Task: estimate the rev-vdW-DF2 result for the band of the symmetric C-H stretch of CH3 bonded to Si (one mode per cell) at the reacting site after the step O-H* + SiMe2(NMe2)2 → O-SiMe(NMe2)2* + CH4 on amorphous SiO2 surface carrying 4.1 × 10¹⁴ OH/cm² (computational cell 1.5 nm² in area) (remark: one small patch, and a learned potential made the glass; the product may have lower forms).
Answer: average interatomic distance in the bonds that stretch 1.102 Å